Simulation summary

Crystal	Space group	Functional	Result	expt.
Eu2SnS4	Ama2	DFT (PBE)	calculated density 4.96 g cm⁻³; ΔE vs. competing phases 81 meV/atom; cohesive energy of the solid 4.13 eV/atom	Eu2SnS4 (orthorhombic): density = 4.77 g/cm³ (calculated from X-ray doubled cell)
RbTiF5	P4/mmm	r2SCAN+U	calculated density 3.04 g cm⁻³; ΔE vs. competing phases 21 meV/atom	-
CeCo2Ni2Si	Cmmm	DFT (r2SCAN)	calculated density 8.23 g cm⁻³; cohesive energy of the solid 4.97 eV/atom; electronic density of states at the Fermi level N(EF) 0.74 per eV per atom	-
LiMn3O4	C2/m	r2SCAN+U	calculated density 4.86 g cm⁻³; ΔE vs. competing phases 29 meV/atom; electronic density of states at the Fermi level N(EF) 0.15 per eV per atom	-
Ca3CdPb2	P4/nmm	DFT (r2SCAN)	calculated density 6.17 g cm⁻³; ΔE vs. competing phases 8 meV/atom; cohesive energy of the solid 2.76 eV/atom; electronic density of states at the Fermi level N(EF) 0.35 per eV per atom	-
ThNH	F-43m	DFT (r2SCAN)	calculated density 9.36 g cm⁻³; cohesive energy of the solid 5.82 eV/atom	-
half-Heusler ScNiSb	F-43m	DFT (PBE)	calculated density 6.54 g cm⁻³; cohesive energy of the solid 4.76 eV/atom	-
CoGa2Se4	I-4	DFT (r2SCAN)	calculated density 5.10 g cm⁻³; ΔE vs. competing phases -21 meV/atom; cohesive energy of the solid 3.54 eV/atom	-